When Y2Zn17 [R-3m] (r2SCAN structure) is calculated with LAK + Boltzmann transport with a constant mean free path (remark: not checked against measurements), the three-axis average of the transverse orbital MR at a field-mean free path product of 100 T nm is 4.3 %, the three-axis average of the transverse orbital MR at a field-mean free path product of 1000 T nm is 95 %, the orbital contribution to the longitudinal magnetoresistance at Bλ = 100 T nm, averaged over x, y and z is 2.4 % and the orbital contribution to the longitudinal magnetoresistance at Bλ = 1000 T nm, averaged over x, y and z is 30 %.

We ran optB88-vdW//rev-vdW-DF2 on SiCl3CH3 adsorbed on Si-terminated ZrSi2(021) (axes c < a < b) (remark: the same calculation in rev-vdW-DF2 missed its lab check) and found that its surface binding energy of the adsorbate, E_b (negative if bound) is -0.51 eV and its reaction energy of formation from gaseous CH4, SiH4, HCl and H2 is -2.97 eV.

We ran r2SCAN on an O atom (bonded to 3 In; 2.67 Å from the defect) at an O vacancy (charge +2; the missing O was bonded to 4 In; nearest metals In at 2.3 Å, In at 2.5 Å, In at 2.5 Å, In at 2.6 Å and In at 3.1 Å) in In2O3 (amorphous) (remark: such values missed their lab check; a learned potential made the glass) and found that its ¹⁷O quadrupolar coupling constant C_Q is 4.13 MHz and its quadrupolar asymmetry parameter η_Q is 0.72.

We ran r2SCAN+rVV10 on the reaction O-Zr(C5H5)(NMe2)2* → O-Zr(C5H5)(NMeCH2)* + HNMe2 (hydrogen transfer between ligands; following O-H* + ZrCp(NMe2)3 → O-Zr(C5H5)(NMe2)2* + HNMe2; the grafted Zr is bonded to one O of the surface) on α-cristobalite SiO2(101) with 4.9 single silanols per nm² (1.63 nm² cell) and found that its zero-point vibrational energy correction to the barrier height is -0.14 eV.